Simulation summary

1. Ag2 Sb4 Sr3 Zn2 (P-3m1, no. 164), +6.75% [1-100]/[0001] shear strain: BLYP density of states within about 0.4 eV of the Fermi level 0.071 states/eV per atom
2. Hf3Co6B3Si2Ge (Fmm2), -2.25% biaxial strain in the (001) plane: r²SCAN+rVV10+SOC density of states within about 0.4 eV of the Fermi level 0.442 states/eV per atom, energy relative to the unstrained cell 15.91 meV/atom, mean in-plane stress, positive in tension -10.04 GPa
3. S2 Se6 V1 Zr3 (P3m1, no. 156): rev-vdW-DF2 density of states within about 0.4 eV of the Fermi level 0.360 states/eV per atom, spin polarisation near the Fermi level 55.26 %, largest spin moment on one atom 1.290 μB
4. B4 In2 N5 P1 (P3m1, no. 156): rev-vdW-DF2 (remark: doubtful) density of states within about 0.4 eV of the Fermi level 0.243 states/eV per atom